DFT results

Compound	Space group	Case	Theory	Result
Au1 Ga1 Hf1	F-43m	-	GGA-PBEsol	mean atomic volume 20 Å^3/atom
Co1 Fe3 Pd1 Pt1	P2/m	m/n superlattice, m = 1, n = 1	vdW-DF2	net spin moment 1.7 μB per atom
Cu2 Mg1 Pd3	P-3m1	-	SevenNet-l3i5 (machine-learned potential)	E_form -0.4 eV atom⁻¹
Mn2Fe4SnSi	P4/mmm	1 + 1 superlattice	rMS-RPBEl	calculated energy band gap 0.0 eV